{"compound": "H interstitial near the Si(001) interface with SiO2", "system": "d = 1.2 Å into Si from interface 1, 2-fold Si coordination for q = +1, 1-fold for q = -1", "method": "r2SCAN", "remark": "one site in one model; the same calculation in HSE06 missed its lab check", "+1/-1 CTL with respect to the VBM of Si [eV]": 0.46}
{"compound": "F at an O vacancy near the interface of HfO2/SiO2 on Si(001) (structural model 2)", "system": "0.0 Å inside the Si from interface 1, where its top (001) surface meets SiO2", "method": "HISS", "remark": "one site in one model; the same calculation in HSE06 missed its lab check", "+1/-1 CTL with respect to the VBM of Si [eV]": 1.13}
{"compound": "interstitial Si near the interface of Si4O5N2 on Si(001)", "system": "located 0.3 Å inside the amorphous Si4O5N2 layer from interface 1, coordinated by 1 N + 3 Si at charge +2 and by 1 O + 2 Si at charge -2", "method": "HISS", "remark": "one site in one model; one charge is only metastable; includes a wider rearrangement of the stack; the defect moves or rebonds away from this site; not converged with the cell's size; the same calculation in HSE06 missed its lab check", "+2/0 CTL with respect to the VBM of Si [eV]": -0.34, "+1/0 CTL with respect to the VBM of Si [eV]": -1.07}
{"compound": "vacant Si site near the boundary between Si2N2O and a Si(001) substrate", "system": "Δz = 9.0 Å into Si from interface 2, site with coordination 4 (all Si)", "method": "r2SCAN", "remark": "one site in one model; the defect moves or rebonds away from this site; the same calculation in HSE06 missed its lab check", "-1/-2 CTL with respect to the VBM of Si [eV]": 0.71}
{"compound": "H interstitial near the Si(001) interface with HfO2", "system": "0.7 Å into the amorphous HfO2 from interface 1, the upper (001) face of Si against HfO2, bonded to 1 O at charge +1, bonded to 1 Hf + 1 Si at charge -1", "method": "HSE06", "remark": "one site in one model; one charge is only metastable; its rebonding leaves an atom further out short of a bond; its depth differs with its charge; this method missed its lab check", "+1/0 CTL with respect to the VBM of Si [eV]": 2.65, "Ec − E(+1/0), Si [eV]": -1.52, "defect level (+1/0) above EV of a-HfO2 [eV]": 4.84, "(+1/0) charge transition level below the CBM of amorphous HfO2 [eV]": 0.71}